r2SCAN meta-GGA gives orthorhombic Al3Ni4Co [Cmmm, orthorhombic] (remark: doubtful: it includes the strain energy of another functional's geometry) an energy of mixing ΔE_mix (reference states: Co5Al3 and Ni5Al3, both in space group Cmmm) of 49.31 meV atom⁻¹. DFT (PBEsol) predicts that orthorhombic Al3NiCo4 [Cmmm, orthorhombic] (remark: doubtful: the cell and its end members may not have kept one structure) has an energy of mixing ΔE_mix (reference states: Co5Al3 and Ni5Al3, both in space group Cmmm) of 8.436 meV atom⁻¹.